Q: What does r²SCAN+rVV10 give for KNaAuP (P21/m, monoclinic)?
A: The distance to the next valence band is 0.01 eV.

Q: What does DFT-r2SCAN give for Na3Sc3ZrSe8 (R-3m, rhombohedral)?
A: The distance to the next valence band is 0.00 eV.

Task: estimate the r²SCAN+rVV10 result for Cs2ZrSb2 (Ibam).
Answer: distance to the next valence band 0.66 eV

Task: estimate the r²SCAN+rVV10 result for In3AsSe6 (P-1, triclinic).
Answer: distance to the next valence band 0.35 eV

Task: estimate the r²SCAN+rVV10 result for C10H10N4PtS4 (P-1, triclinic).
Answer: distance to the next valence band 0.05 eV

Q: What does r²SCAN+rVV10 give for FrKBr2 (R-3m, rhombohedral)?
A: The distance to the next valence band is 0.00 eV.

Task: estimate the DFT-r2SCAN result for TlY(SeO4)2 (C2/m, monoclinic).
Answer: distance to the next valence band 0.31 eV

Q: What does DFT-r2SCAN give for CsLiZnS2 (I-4m2, tetragonal)?
A: The distance to the next valence band is 0.00 eV.

Q: What does r²SCAN+rVV10 give for Ba2CeS4 (Pbam)?
A: The distance to the next valence band is 0.00 eV.

Task: estimate the r²SCAN+rVV10 result for NaMgBi (P4/nmm, tetragonal).
Answer: distance to the next valence band 0.00 eV

Task: estimate the DFT-r2SCAN result for Ag3In(PO4)2 (C2/m, monoclinic).
Answer: distance to the next valence band 0.47 eV

Task: estimate the DFT-r2SCAN result for BaY2ZnO5 (Pnma).
Answer: distance to the next valence band 0.00 eV

Task: estimate the r²SCAN+rVV10 result for LaCuSe2 (P21/c, monoclinic).
Answer: distance to the next valence band 0.08 eV

Task: estimate the r²SCAN+rVV10 result for C20H34N4O4S2 (P-1, triclinic).
Answer: distance to the next valence band 0.00 eV

Task: estimate the r²SCAN+rVV10 result for C14H18Br2N2 (P1, triclinic).
Answer: distance to the next valence band 0.03 eV

Task: estimate the DFT-r2SCAN result for Sr2ZnTiS5 (Cmc21, orthorhombic).
Answer: distance to the next valence band 0.00 eV